Simulation summary

Within GFN1-xTB (tight binding), Ga1 In2 N3 in Cm, #8 (uniaxially strained by -2.4% along [001]) is found to have an E_strained − E_unstrained of 2.362 meV atom⁻¹ and a uniaxial tensile stress (negative in compression) of -1.979 GPa.